First-principles data

third transition state in the aqueous cleavage of the V-O bond of VO(OH)2-OVO(OH)2 (a cluster model of V2O5) by H2O2 (keeping its O-O bond), 3 further explicit waters, etchant at 1 mol/L, a path on which the metal first binds the new group; at this point: V-O forms and H transfer / ωB97M-V/SMD//B3LYP-D4 / Wiberg index of the scissile V–O bond to the leaving group: 0.96 / charge of the central V in Knizia's intrinsic atomic orbital scheme: 1.49 e / IAO charge on the leaving O: -0.73 e / forming-bond V–O Wiberg index: 0.10